Lu2ZrO5 [Cmcm], temperature: 300 by DFT-HSE06 → highest principal lattice thermal conductivity at 300 K from the Peierls–Boltzmann equation with the HSE06 hybrid functional 14.19 W m-1 K-1, κL,avg (300 K, isotopically pure, BTE, HSE06) 12.08 W m-1 K-1, 4ph share of the total scattering rate of heat-carrying phonons at 300 K (HSE06 phonon BTE) 5.1 %, κ-weighted median phonon MFP (HSE06, BTE, 300 K) 89.5 nm, lattice thermal conductivity along the a axis at 300 K from the Boltzmann transport equation with HSE06 12.87 W m-1 K-1, κL along b at 300 K (BTE, HSE06) 9.09 W m-1 K-1
GaHgSbTe [R3m], temperature: 300 by DFT-HSE06 → highest principal lattice thermal conductivity at 300 K from the Peierls–Boltzmann equation with the HSE06 hybrid functional 3.07 W m-1 K-1, κL,avg (300 K, isotopically pure, BTE, HSE06) 2.72 W m-1 K-1, 4ph share of the total scattering rate of heat-carrying phonons at 300 K (HSE06 phonon BTE) 24.4 %, κ-weighted median phonon MFP (HSE06, BTE, 300 K) 22.6 nm, lattice thermal conductivity along the a axis at 300 K from the Boltzmann transport equation with HSE06 3.07 W m-1 K-1, κL along b at 300 K (BTE, HSE06) 3.07 W m-1 K-1
ordered In₀.₇₅Ga₀.₂₅P [P4̄3m], temperature: 300 by DFT-HSE06 → highest principal lattice thermal conductivity at 300 K from the Peierls–Boltzmann equation with the HSE06 hybrid functional 54.56 W m-1 K-1, κL,avg (300 K, isotopically pure, BTE, HSE06) 55.46 W m-1 K-1, 4ph share of the total scattering rate of heat-carrying phonons at 300 K (HSE06 phonon BTE) 24.8 %, κ-weighted median phonon MFP (HSE06, BTE, 300 K) 596.2 nm, lattice thermal conductivity along the a axis at 300 K from the Boltzmann transport equation with HSE06 54.56 W m-1 K-1, κL along b at 300 K (BTE, HSE06) 54.56 W m-1 K-1
BaN₂Ti [P4/nmm] by DFT-HSE06 → highest principal lattice thermal conductivity at 300 K from the Peierls–Boltzmann equation with the HSE06 hybrid functional 10.64 W m-1 K-1
F₂SSr₂ [P3̄m1], temperature: 300 by DFT-HSE06 → highest principal lattice thermal conductivity at 300 K from the Peierls–Boltzmann equation with the HSE06 hybrid functional 4.92 W m-1 K-1, κL,avg (300 K, isotopically pure, BTE, HSE06) 4.46 W m-1 K-1, 4ph share of the total scattering rate of heat-carrying phonons at 300 K (HSE06 phonon BTE) 8.3 %, κ-weighted median phonon MFP (HSE06, BTE, 300 K) 19.7 nm, lattice thermal conductivity along the a axis at 300 K from the Boltzmann transport equation with HSE06 4.21 W m-1 K-1, κL along b at 300 K (BTE, HSE06) 4.21 W m-1 K-1
Lu₂O₆Te [P4₂/mnm] by DFT-HSE06 → highest principal lattice thermal conductivity at 300 K from the Peierls–Boltzmann equation with the HSE06 hybrid functional 14.87 W m-1 K-1
Al₂As₄Sr₃ [C2/c] by DFT-HSE06 → highest principal lattice thermal conductivity at 300 K from the Peierls–Boltzmann equation with the HSE06 hybrid functional 1.83 W m-1 K-1
AgAs₂Ga₃Se₂ [P4̄m2], temperature: 300 by DFT-HSE06 → highest principal lattice thermal conductivity at 300 K from the Peierls–Boltzmann equation with the HSE06 hybrid functional 3.99 W m-1 K-1, κL,avg (300 K, isotopically pure, BTE, HSE06) 3.22 W m-1 K-1, 4ph share of the total scattering rate of heat-carrying phonons at 300 K (HSE06 phonon BTE) 18.9 %, κ-weighted median phonon MFP (HSE06, BTE, 300 K) 21.8 nm, lattice thermal conductivity along the a axis at 300 K from the Boltzmann transport equation with HSE06 3.99 W m-1 K-1, κL along b at 300 K (BTE, HSE06) 3.99 W m-1 K-1